CoIn₄ [Pm3̄m] by PBEsol → density of states within about 0.2 eV of the Fermi level 0.451 states/eV per atom, shear modulus (Hill average) 23.43 GPa, Young's modulus (Hill average) 62.76 GPa, elastic constant C11 152.6 GPa, elastic constant C12 21.19 GPa, elastic constant C44 9.72 GPa
Sr2ZnCd3Ga2Si2 [C2] by r2SCAN+SOC → density of states within about 0.2 eV of the Fermi level 0.229 states/eV per atom